Task: estimate the PBEsol on HSE06 geometries result for S on O's site next to interstitial F in monoclinic HfO2 (P21/c) (charge 0, spin 1/2, on the O site with 3 Hf at a mean 2.08 Å, about C1 symmetry, nucleus: Hf with 7 O at 2.10 to 2.25 Å and 1 S at 2.55 Å, 2.55 Å from the atom with the most spin) (remark: this charge is never the stable one; the isotropic part lacks core polarization).
Answer: isotropic ¹⁷⁷Hf hyperfine coupling a -9.49 MHz and axial ¹⁷⁷Hf hyperfine coupling b (A∥ = a + 2b) 0.57 MHz